PW91 gives CaPbS₂ (space group #123) a computed Eg of 0.77 eV.
HSE06@PBE gives CuAu-ordered In₀.₅Ga₀.₅P (+2% biaxial strain in the (001) plane, other dimensions held) a computed Eg of 1.23 eV. As measured, unstrained In0.5Ga0.5P (phase not stated) has a band gap of 1.8 eV.
PBE gives CuTa (space group #123) a computed Eg of 0.00 eV.
HSE06 gives cubic potassium aluminate (on the lattice of RbAlO2) a computed Eg of 4.47 eV.
PBE0@PBE gives ordered GeS₀.₇₅Se₁.₂₅ (space group #5) a computed Eg of 3.48 eV.
GW (G₀W₀@PBE) gives ordered Ga₀.₅Al₀.₅N (space group #156) a computed Eg of 4.05 eV.
PBE predicts that CoFeNi (space group #107) (-1% biaxial strain in the (100) plane) has a computed Eg of 0.00 eV.
HSE06 gives a nanosheet of S₂Se₂SnZr (remark: doubtful: the step to a band edge, which was taken from another method's bands, may not hold here) a computed Eg of 0.17 eV.
HSE06 gives Cl₁₂GaK₄Ta (space group #166) a computed Eg of 2.59 eV.
PBE gives Ga₂InP₃ (space group #44) a computed Eg of 1.02 eV.
PBEsol predicts that lithium phosphide (space group #225) has a computed Eg of 1.47 eV.
PBE+D3(BJ) gives ζ′-Ag₂Ga (at 6 GPa) a computed Eg of 0.00 eV.